Computed values

Q: What does GGA-PBEsol give for a neutral H interstitial in Ca2NbPt3Ge4 [P-4m2] (30-atom cell)?
A: The electronic DOS in a window of about ±0.4 eV centered on the Fermi energy is 0.460 states/eV per atom.

Q: What does r²SCAN give for a neutral vacant Al site (11-fold site) in Al8Co2Fe [Immm, #71] (33-atom host supercell) (remark: not the ground state)?
A: The electronic DOS in a window of about ±0.4 eV centered on the Fermi energy is 0.283 states/eV per atom, the spin polarization near the Fermi level is 5.59 %, the net spin magnetic moment per cell is 3.858 μB and the maximum site-projected spin moment is 2.033 μB.

Q: What does rMS-RPBEl give for W2CrNb2 [C2/m, #12]?
A: The electronic DOS in a window of about ±0.4 eV centered on the Fermi energy is 0.611 states/eV per atom.

Q: What does LDA give for Al substituting for Zn in Sc4AgZn2In [R-3m] (1 in 8)?
A: The electronic DOS in a window of about ±0.4 eV centered on the Fermi energy is 0.890 states/eV per atom.

Task: estimate the r²SCAN result for Co incorporated on the Mn sublattice in GaRh2Mn [Fm-3m, #225] (1/8 substitution).
Answer: electronic DOS in a window of about ±0.4 eV centered on the Fermi energy 0.474 states/eV per atom, spin polarization near the Fermi level 46.46 %, net spin magnetic moment per cell 35.08 μB and maximum site-projected spin moment 3.889 μB

Q: What does GGA-PBEsol give for Sc3Fe4Ge2Si2 [Immm] (remark: not the ground state)?
A: The electronic DOS in a window of about ±0.4 eV centered on the Fermi energy is 0.903 states/eV per atom, the spin polarization near the Fermi level is -36.22 % and the maximum site-projected spin moment is 1.522 μB.

Task: estimate the GGA-PBEsol result for Ti incorporated on the Nb sublattice in Rh2Ru4NbTa [P4/mmm, #123] (1/4 substitution).
Answer: electronic DOS in a window of about ±0.4 eV centered on the Fermi energy 0.968 states/eV per atom

Task: estimate the TM result for Al4NiY2Si2 [I4/mmm, #139].
Answer: electronic DOS in a window of about ±0.4 eV centered on the Fermi energy 0.333 states/eV per atom

Q: What does GGA-PBEsol give for Mn substituting for Co in CoCu6Al [R-3m] (1 in 4)?
A: The electronic DOS in a window of about ±0.4 eV centered on the Fermi energy is 0.574 states/eV per atom, the spin polarization near the Fermi level is -39.60 %, the net spin magnetic moment per cell is 7.987 μB and the maximum site-projected spin moment is 3.553 μB.

Task: estimate the r²SCAN+rVV10 result for Mo2C [P-31m, #162].
Answer: electronic DOS in a window of about ±0.4 eV centered on the Fermi energy 0.628 states/eV per atom

Task: estimate the HSE result for neutral antisite Si on the Co sublattice in CoRuY2Si2 [P-4m2, #115] (24-atom host supercell).
Answer: electronic DOS in a window of about ±0.4 eV centered on the Fermi energy 0.457 states/eV per atom

Task: estimate the WC result for PdAuAgIn [I-4m2].
Answer: electronic DOS in a window of about ±0.4 eV centered on the Fermi energy 0.350 states/eV per atom

Q: What does GGA-PBEsol give for a neutral vacant Cr site in CrCa3N3 [Cmcm, #63] (28-atom host supercell)?
A: The electronic DOS in a window of about ±0.4 eV centered on the Fermi energy is 0.234 states/eV per atom, the net spin magnetic moment per cell is 0.000 μB and the maximum site-projected spin moment is 0.000 μB.

Q: What does r²SCAN+rVV10 give for Hf incorporated on the Ca sublattice in Ga2Pt2CaBa [P-3m1, #164] (1/4 substitution)?
A: The electronic DOS in a window of about ±0.4 eV centered on the Fermi energy is 0.579 states/eV per atom.

Task: estimate the r²SCAN+SOC result for Au incorporated on the Pt sublattice in AlPt3 [Pm-3m, #221] (1/24 substitution).
Answer: electronic DOS in a window of about ±0.4 eV centered on the Fermi energy 0.544 states/eV per atom

Task: estimate the r²SCAN result for RuUSb [P-62m, #189].
Answer: electronic DOS in a window of about ±0.4 eV centered on the Fermi energy 0.843 states/eV per atom, spin polarization near the Fermi level 69.59 % and maximum site-projected spin moment 2.251 μB